Computed values

According to transition-state theory on r²SCAN+rVV10, the reaction MoF6 → MoF5* + F* at a full inhibitor layer of butanethiol (bound by BuSH → C4H9S* + ½ H2; 6.1 per nm²), less one molecule per cell, on bare W(110) (1.48 nm² cell, gas at 10 Pa) (remark: not checked against measurements; an unconfirmed saddle; the inhibitors move aside, over an unknown barrier; the product can fall back, so it assumes a further step that takes 1 s; the reference layer relaxed to a lower form; with estimated vibrations) has a log10 of the net rate per site in s⁻¹, ignoring competing reactions (250 °C) of 4.2, a log10 of the net rate per site in s⁻¹, ignoring competing reactions (400 °C) of 4.0 and a log10 of the net rate per site in s⁻¹, ignoring competing reactions (550 °C) of 3.5. According to transition-state theory on rev-vdW-DF2//r²SCAN+rVV10, the reaction [C6H6N]* + SiH2(NEt2)2 → NEt2* + [C6H6N]SiH2(NEt2) (SiH2(NEt2)2 = bis(diethylamino)silane) at a full inhibitor layer of aniline (bound by aniline → C6H6N* + ½ H2; 5.4 per nm²) on bare Cu(111) (1.48 nm² cell, gas at 10 Pa) (remark: not checked against measurements; a higher saddle may lie on the way; a surface atom is drawn up, over an unknown barrier; an unconfirmed saddle; the separated products may be too high; the top may be a constrained point on the way into the layer; with estimated vibrations) has a log10 of the net rate per site in s⁻¹, ignoring competing reactions (150 °C) of -27.5, a log10 of the net rate per site in s⁻¹, ignoring competing reactions (250 °C) of -22.8 and a log10 of the net rate per site in s⁻¹, ignoring competing reactions (350 °C) of -19.5. According to transition-state theory on r²SCAN+rVV10, the reaction O-H* + AlHMe2 → O-AlHMe* + CH4 (AlHMe2 = hydridodimethylaluminium) at a full inhibitor layer of (dimethylamino)trimethylsilane (bound by SiMe3(NMe2) + H* → SiC3H9* + C2H7N; 2.8 per nm²), less one molecule per cell, on non-crystalline SiO₂ with 4.1 surface OH groups per square nanometer (1.45 nm² cell, gas at 10 Pa) (remark: not checked against measurements; one patch of a glass that a learned potential made; the slab has a lower form; with estimated vibrations) has a log10 of the net rate per site in s⁻¹, ignoring competing reactions (150 °C) of 2.5, a log10 of the net rate per site in s⁻¹, ignoring competing reactions (250 °C) of 1.7 and a log10 of the net rate per site in s⁻¹, ignoring competing reactions (350 °C) of 1.2. According to transition-state theory on r²SCAN+rVV10, the reaction MoCl5 → MoCl4* + Cl* at a full inhibitor layer of octylphosphonic acid (bound by OctPO3H2 → PC8H18O3* + ½ H2; 5.0 per nm²), less one molecule per cell, on TiN (100), bare (1.78 nm² cell, gas at 10 Pa) (remark: not checked against measurements; a product has no bond to the surface, and might desorb; an unconfirmed saddle; each molecule is taken to wait as the bound ion; the adsorbed precursor is ionized, so this holds only at about one per cell; the product can fall back, so it assumes a further step that takes 1 s; with estimated vibrations) has a log10 of the net rate per site in s⁻¹, ignoring competing reactions (250 °C) of 3.1, a log10 of the net rate per site in s⁻¹, ignoring competing reactions (400 °C) of 0.0 and a log10 of the net rate per site in s⁻¹, ignoring competing reactions (550 °C) of -2.7. According to transition-state theory on optB88-vdW//r²SCAN+rVV10, the reaction O-H* + HfCl4 → O-HfCl3* + HCl at a full inhibitor layer of butyltrihydroxysilane (bound by Si(nBu)(OH)3 + OH* → SiC4H11O3* + H2O; 4.2 per nm²), less one molecule per cell, on non-crystalline HfO₂ with 6.7 surface OH groups per square nanometer (1.19 nm² cell, gas at 10 Pa) (remark: not checked against measurements; from a constrained structure, not a true saddle; one patch of a glass that a learned potential made; the reference layer relaxed to a lower form; the separated products may be too high; with estimated vibrations) has a log10 of the net rate per site in s⁻¹, ignoring competing reactions (150 °C) of -3.7, a log10 of the net rate per site in s⁻¹, ignoring competing reactions (250 °C) of -0.6 and a log10 of the net rate per site in s⁻¹, ignoring competing reactions (350 °C) of 1.1. At the transition-state theory on optB88-vdW//r²SCAN+rVV10 level, the reaction Rh(acac)3 → C15H20O6Rh* + H* (by C-H scission; Rh(acac)3 = tris(acetylacetonato)rhodium) at a full inhibitor layer of aniline (bound by aniline → C6H6N* + ½ H2; 1.9 per nm²) on clean Ru(0001) (1.57 nm² cell, gas at 10 Pa) (remark: not checked against measurements; assumes that the H is carried off; with estimated vibrations) shows a log10 of the net rate per site in s⁻¹, ignoring competing reactions (150 °C) of -0.8, a log10 of the net rate per site in s⁻¹, ignoring competing reactions (250 °C) of -1.8 and a log10 of the net rate per site in s⁻¹, ignoring competing reactions (350 °C) of -2.4.